tetragonal Bi2RuO6 [P4_2/mnm] / r2SCAN meta-GGA / cell volume per atom 13.8 Å³/atom